Within PBE, TiSiCSn (P3m1) is found to have a formation energy per atom of 0.57 eV atom⁻¹. Within r2SCAN, Cd1 S3 Se2 Zn4 (R3m, No. 160) is found to have a formation energy per atom of -0.89 eV atom⁻¹. F2 I1 Na1 (R$\bar{3}$m, No. 166) was studied in PBE+D3(BJ), where its formation energy per atom equals -1.75 eV atom⁻¹. Experiment gives Ag2F (P-3m1) a formation enthalpy of -0.729 eV/atom (298.15 K). anti-CdI2-type Ag$_2$F was studied in LDA (remark: doubtful: it includes the strain energy of another functional's geometry), where its formation energy per atom equals -0.68 eV atom⁻¹. Within r2SCAN+rVV10, As1 In4 P3 (P3m1, No. 156) (remark: doubtful: it includes the strain energy of another functional's geometry) is found to have a formation energy per atom of -0.34 eV atom⁻¹. K3 Li4 Na1 S4 (P$\bar{4}$3m, No. 215) was studied in r2SCAN (remark: doubtful: it includes the strain energy of another functional's geometry), where its formation energy per atom equals -1.17 eV atom⁻¹. Within PBEsol, CaVCrO4 (Imma) is found to have a formation energy per atom of -2.40 eV atom⁻¹. A sheet of InSe was studied in PBE+D4, where its formation energy per atom equals -0.41 eV atom⁻¹. Within MACE-MPA-0 (machine-learned potential), Br1 In1 O3 Sn1 (Pmmm, No. 47) is found to have a formation energy per atom of -1.17 eV atom⁻¹. Within PBEsol, Cs1 Sb2 (Fd$\bar{3}$m, No. 227) (remark: doubtful) is found to have a formation energy per atom of -0.26 eV atom⁻¹. O8 Si3 Zr1 (P$\bar{4}$m2, No. 115) was studied in PBEsol, where its formation energy per atom equals -2.91 eV atom⁻¹. Within LDA, cubic perovskite KPbBr$_3$ (remark: doubtful: it includes the strain energy of another functional's geometry) is found to have a formation energy per atom of -1.37 eV atom⁻¹. S2 Se2 Sn1 Ta1 (P3m1, No. 156) was studied in PET-OMAD-S (machine-learned potential) (remark: doubtful: it includes the strain energy of another functional's geometry), where its formation energy per atom equals -0.51 eV atom⁻¹. Within optB88-vdW, Fe1 Si4 Ti3 (R3, No. 146) (remark: doubtful: it includes the strain energy of another functional's geometry) is found to have a formation energy per atom of -0.40 eV atom⁻¹. O4 Se1 Sn1 (Cmmm, No. 65) was studied in PBEsol, where its formation energy per atom equals -1.09 eV atom⁻¹. YAlS3 (R-3c) was studied in PBE, where its formation energy per atom equals -1.44 eV atom⁻¹.